Simulation summary

1. MgCp2 adsorbed on bare θ-TaN(0001), ending in Ta, coverage 1.12 per nm², reacted: split into MgC10H8 (on Ta) and 2 × H (on Ta), 5 Mg-C and 2 C-H bonds opened: r²SCAN+rVV10 (remark: this method missed its lab check; the surface is metastable, as it has a lower form; other products may be lower) energy change on reactive adsorption of the gas-phase molecule (negative if exothermic) -6.84 eV
2. gas-phase reaction NH3 + cyclo[OSiH2OSiH2OSiH2OSiH2] → NH2SiH2OSiH2OSiH2OSiH2OH, second reactant: a molecular model of a siloxane ring of four Si; surface modeled: silica: ωB97X-D3(BJ) reaction entropy change ΔS at 298 K and a pressure of 1 bar -126.6 J/(mol K), change in zero-point energy on reaction 4.9 kJ/mol
3. Si(100)-(2×1), with one OH and one H on each dimer, and every OH on the same side of the row, C atom (in CHF2; bonded to H and 2 F, and to O of the surface) of reacted CF2 (turned into CHF2 (with H from the slab, on O)), coverage 0.85 per nm²: r²SCAN on r²SCAN+rVV10 geometries (remark: other products may be lower; less sure, as electrons probably drifted into a level that the hole pulls down) Bader charge on core-ionised C, counting the hole's positive charge 0.72 e, adsorbate Bader electron gain in the core-hole state (overstates charge transfer) 0.75
4. gas-phase reaction BCl3(NHMe2) → BCl3 + HNMe2: a collision-limit estimate on CCSD(T)//PBE0-D3(BJ) (remark: not checked against measurements) log10 k_∞ (s⁻¹), upper bound, 200 °C 3.7, log10 k_∞ (s⁻¹), upper bound, 300 °C 6.3, log10 k_∞ (s⁻¹), upper bound, 400 °C 8.1
5. amorphous Si3N4 with 4.3 NH2 and 4.3 NH per nm², carrying the product of Mo(C6H6)2 → Mo(C6H6)* + C6H6, reaction Mo(C6H6)* + H2 → Mo(H2)* + C6H6 (with the co-reactant's H-H bond parted), 1.16 nm² cell: r²SCAN+rVV10 (remark: not checked against measurements; its edge-sharing tetrahedra may be unusually reactive; one patch of a glass that a learned potential made; the precursor's own reaction is doubtful; the slab has a lower form) overall reaction energy, separated reactants to separated products 2.41 eV
6. bare W(110), one impact of a neutral 5 eV H atom, incident along the normal, aimed at a point 0.1 Å from the highest W atom, on a line that passes 0.10 Å from W at the top and 1.48 Å from W 2.1 Å below the top, slab at 0 K, depths below the host's highest atom, negative above it: r²SCAN molecular dynamics (remark: one trajectory, not a mean; leaves out the loss to the electrons, which may be larger) E_kin of the projectile at 10.5 fs 5.96 eV
7. Nd-doped wurtzite GaN with Nd on 8.33% of cation sites, zero pressure, single Ga44Nd4N48 SQS realization, uniform (no nucleation or domain walls) switching through the layered hexagonal structure: r²SCAN+rVV10 mean anion travel with respect to the cation sublattice 1.267 Å, effective charge of an anion over its travel -2.98 e
8. gaseous RhCp(PF3), name: (cyclopentadienyl)(trifluorophosphine)rhodium: ωB97X-D3(BJ) (remark: a ground state's spin is unsure) ZPVE 2.575 eV
9. dipolar dissociation (DD) channel e⁻ + SiF2(SH) → [SH]⁻ + [SiF2]⁺ + e⁻ (gas phase): CCSD(T)//ωB97X-D3(BJ) (remark: not checked against measurements) E_th (thermochemical, 0 K) 10.24 eV
10. (101) surface of α-cristobalite SiO2 with a single-silanol density of 4.9 nm⁻², C atom (in C8H14HfNO; bonded to H, 2 C and Hf; one of 5 alike) of the adsorbed product of the step O-Hf(C5H5)(NMe2)2* + MeOH → O-Hf(C5H5)(NMe2)(OMe)* + HNMe2 (earlier: HfCp(NMe2)3 binds at O-H and loses NMe2 as HNMe2), adsorbate coverage of 0.61 per nm²: r²SCAN ΔSCF on r²SCAN+rVV10 geometries (remark: its lab check passed, but had no case like this; the product may have lower forms) carbon 1s ionisation energy referred to the adsorbate-free surface's vacuum level after calibration against a single measured line 290.24 eV
11. the reaction AlHCl* → AlH* + Cl* on Al-terminated Al3Ta(110): harmonic transition-state theory on r²SCAN+rVV10//rev-vdW-DF2 (remark: the same calculation in rev-vdW-DF2 missed its lab check on barriers; no saddle was found on the path) log₁₀ of the forward rate constant k_f (s⁻¹) at 200 °C 6.2, log₁₀ of the forward rate constant k_f (s⁻¹) at 300 °C 7.5, log₁₀ of the forward rate constant k_f (s⁻¹) at 400 °C 8.4
12. Mg + Xe system (two neutral atoms in free space), lowest electronic state found, relative to the separated-atom limit: scalar-relativistic LDA (remark: not checked against measurements) E_int at R = 0.2 Å 11261.4 eV, E_int at R = 0.25 Å 6947.5 eV, E_int at R = 0.3 Å 4626.7 eV, E_int at R = 0.35 Å 3216.0 eV, E_int at R = 0.4 Å 2274.7 eV, E_int at R = 0.45 Å 1647.9 eV
13. columnar-ordered Sc-substituted wurtzite AlN (Sc on 16.7% of cation sites, filled columns parallel to the c axis), Al40Sc8N48 periodic cell, no epitaxial constraint, relaxed lattice: DFT-PBEsol (remark: the same calculation in r2SCAN+rVV10 missed its lab check) ordinary component of the high-frequency dielectric tensor, E ⊥ c 5.00, high-frequency relative permittivity ε_∞ along c 5.23
14. sinoite (disilicon dinitride oxide), H interstitial defect neighboring substitutional P on the Si site, q = -2: DFT-r2SCAN Bader charge on a single N atom at 1.7 Å from the defect centre, the lower of 2 distinct values there -2.19 e, Bader charge on a single N atom at 1.7 Å from the defect centre, the higher of 2 distinct values there -2.10 e, q_Bader(N) for one atom 1.8 Å from the defect center -2.21 e, q_Bader(O) for one atom 2.1 Å from the defect center -1.53 e, q_Bader(Si) for one atom 2.7 Å from the defect center 3.13 e, mean Bader charge on 3 Si atoms at 2.9 Å from the defect centre 3.11 e
15. gas-phase reaction [Ta(OH)5]2 → 2 Ta(OH)5: a collision-limit estimate on r²SCAN-D4//PBE0-D3(BJ) (remark: not checked against measurements) log10 k_∞ (s⁻¹), upper bound, 200 °C 5.9, log10 k_∞ (s⁻¹), upper bound, 300 °C 8.6, log10 k_∞ (s⁻¹), upper bound, 400 °C 10.5
16. diffusion of the Al self-interstitial along the coincidence interface of Al-terminated θ-CuAl2(001) with TiN(001), 1:4 supercell match, relative rotation 0°, with the strain (0.3% and 0.3%) applied to TiN: DFT-r2SCAN (remark: this method missed its lab check; an idealized interface; the defect's lowest form includes an antisite, and might come apart) energy of the defect at the boundary minus that of the same defect in bulk CuAl2 -1.04 eV